Calculated properties

| Compound | Space group | Case | Method | Remark | Result |
|---|---|---|---|---|---|
| GaN | - | complex of a vacancy on the Ga sublattice and substitutional Be on the Ga site, charge -2, spin 1, about C1 symmetry, nucleus: Ga with 4 N at 1.92 to 1.96 Å, 5.23 Å from the atom with the most spin | PBEsol on HSE06 geometries | - | ⁶⁹Ga nuclear quadrupole coupling eQV_zz/h 12.1 MHz; N↑ − N↓ in the atom's Voronoi cell -0.002 electrons |
| clean Rh(111) | - | ordered monolayer of the sulfonic acid C4H10O3S (R-SO3H → RSO3* + ½ H2, R = butyl), areal density 4.02 nm⁻², 1-molecule supercell | r2SCAN+rVV10 on rev-vdW-DF2 geometries | this kind of calculation missed its lab check; such changes were mostly too negative | work function shift ΔΦ on coating -2.65 eV |
| amorphous phase of InGaZnO4 (3 K/ps quench) | - | O atom (bonded to 2 In, 1 Ga and 1 Zn; 3.40 Å from the defect) at interstitial H (charge +1; as a hydroxyl; nearest metals Zn at 2.3 Å, Zn at 2.4 Å, Zn at 2.5 Å, Ga at 2.6 Å and In at 2.9 Å) | LAK on r2SCAN geometries | such values missed their lab check; a learned potential made the glass; includes a lasting rearrangement of the glass | ¹⁷O quadrupolar coupling constant C_Q 1.78 MHz |
| clean θ-TaN(0001) (Ta-terminated) | - | ordered monolayer of the phosphonic acid C8H19O3P (R-PO(OH)2 → RPO3H* + ½ H2, R = octyl), areal density 3.36 nm⁻², 1-molecule supercell | rev-vdW-DF2 | not checked against measurements | WF of the uncoated surface 5.30 eV |
| 4H-SiC | P6_3mc | complex of an O interstitial defect and substitutional Be on the Si site, 4H polytype, charge -1, spin 1/2, on the quasi-cubic site of Si, about Cs symmetry, nucleus: Si with 1 O at 1.67 Å and 3 C at 1.83 to 1.87 Å, 2.49 Å from the atom with the most spin | DD-PBE0 on HSE06 geometries | - | N↑ − N↓ in the atom's Voronoi cell 0.015 electrons |
| the reaction Co(EtCp)2* → Co(cyclo[C(CHCH3)CHCHCHCH])(EtCp)* + H* on Si-terminated CoSi2(111) precovered with 16.1 Si per nm² | - | 1.49 nm² cell | optB88-vdW//rev-vdW-DF2 | the same calculation in rev-vdW-DF2 missed its lab check on clean surfaces' barriers; it binds differently on the clean surface | difference in gas-referenced transition-state energy between the covered and clean surfaces (covered − clean) -0.04 eV |
| Si(100) 2×1 with both atoms of every dimer bearing one Cl | - | etch step Cl(g) → Cl (on its neighbour Si), with none of the surface's bonds parted (the first reaction of Cl• near the Si-Si back bond of (*O)(*Si)(*SiCl)SiCl; O inserted in one of its back bonds), simulation cell with a 1.18 nm² cross-section parallel to the surface | RPBE//r2SCAN+rVV10 | r2SCAN+rVV10 missed its lab check on barriers; another bond may react more easily; its electronic state is in doubt; semilocal DFT tends to lower or remove radicals' barriers; the etchant has already bound at the start; the path was followed in a higher electronic state; the saddle may be that of another motion; without the halogen atom's spin-orbit coupling | ΔETS (relative to the separated reactants) -0.80 eV |
| clean TiN(100) surface | - | one impact of a neutral 50 eV Ar atom, incident at 75° from the normal, on a line that passes 1.24 Å from N at the top and 1.97 Å from Ti 0.2 Å below the top, slab at 0 K, depths below the host's highest atom, negative above it | r2SCAN molecular dynamics | one trajectory, not a mean | nearest-neighbor distance dNN of the projectile at 25.9 fs 3.38 Å; nearest-neighbor distance dNN of the projectile at 30.1 fs 3.14 Å; nearest-neighbor distance dNN of the projectile at 59.6 fs 2.39 Å; nearest-neighbor distance dNN of the projectile at 70 fs 1.91 Å; nearest-neighbor distance dNN of the projectile at 86 fs 2.19 Å; nearest-neighbor distance dNN of the projectile at 121.9 fs 3.41 Å |
| monoclinic HfO2 | - | substitutional Ir on the Hf site, charge 0, spin 1/2, about C1 symmetry, nucleus: O with 1 Ir at 1.94 Å and 2 Hf at 2.06 to 2.16 Å, 1.94 Å from the atom with the most spin | hybrid DFT (HSE06) | - | ¹⁷O principal hyperfine coupling constant (smallest in magnitude) 4.70 MHz; oxygen-17 hyperfine interaction tensor eigenvalue with the middle absolute value 8.30 MHz; oxygen-17 hyperfine interaction tensor eigenvalue farthest from zero -34.5 MHz; core-polarisation term of the isotropic ¹⁷O HFCC 9.27 MHz |
| amorphous In-Zn oxide (In:Zn = 2:1) | - | In atom (bonded to 6 O; 3.95 Å from the defect) at an O vacancy holding one H (charge -1; as H on metal; the missing O was bonded to 3 In; nearest metals In at 1.8 Å, In at 2.1 Å, In at 2.7 Å, In at 3.5 Å and In at 3.6 Å) | LAK on r2SCAN geometries | such values missed their lab check, which had only other elements; a learned potential made the glass; it may ionize in a larger cell; metals trap two of the electrons, and in HSE06 such forms are almost never as stable as charge +1 | ¹¹⁵In quadrupole coupling C_Q (eQV_zz/h) -166 MHz |
| rock-salt CaO supercell with 4 of its 16 Ca atoms replaced by Zn | - | one quasirandom arrangement, vanishing stress tensor, sp. gr. P1 | DD-PBE0 on r2SCAN+rVV10 geometries | not checked against measurements; functionals give different space groups | computed E_gap 5.29 eV |
| a-InZnO (In:Zn = 1:5) | - | O atom (bonded to 1 In and 4 Zn; 3.03 Å from the defect) at an O vacancy (charge 0; the missing O was bonded to 1 In and 3 Zn; nearest metals Zn at 1.5 Å, Zn at 2.0 Å, Zn at 2.4 Å, In at 2.5 Å and Zn at 3.1 Å) | LAK on r2SCAN geometries | such values missed their lab check; a learned potential made the glass | ¹⁷O quadrupolar coupling constant C_Q -3.84 MHz |
| ligand redistribution ZrH3F(g) + SiH4(g) → ZrH4(g) + SiH3F(g) | - | - | ωB97X-D3(BJ) | - | d(Zr–H) of the new bond in the first product 1.85 Å; Mayer bond order between the newly bonded Zr and H atoms in the first product 0.96; q_Zr (Hirshfeld, product 1) 0.73 e; new Si–F bond length in the second product 1.61 Å; Mayer bond order of the new Si-F bond in the second product 1.06; Hirshfeld atomic charge of Si in the second reaction product 0.43 e |
| substitutional Be on the Nb site in amorphous NbN | - | mean across local environments, one per site | RPBE on r2SCAN geometries | not checked against measurements; a learned potential made the glass | formation energy of the substitutional atom, bulk Be and Nb references 1.08 eV |
| Sc single atom + 2 V_Se2 (adjacent columns) in free-standing 1H-MoSe2 monolayer | - | at its energetically most favourable site | r2SCAN+rVV10 | - | vertical distance from the sheet midplane 2.05 Å; QTAIM charge of Sc 1.57 e; Hirshfeld spin population of Sc, N↑ − N↓ 0.02 Bohr magnetons; total magnetic moment 1 Bohr magnetons; minimum Sc–Se separation 2.57 Å; minimum Sc–Mo separation 2.75 Å |
| the gas-phase dissociative electron attachment e⁻ + Co(CO)(NO)(N2) → Co(CO)(NO)⁻ + N2 | - | - | CCSD(T)//ωB97X-D3(BJ) | not checked against measurements; some of this molecule's thresholds have a large triples correction | thermodynamic threshold (T = 0 K) -0.71 eV |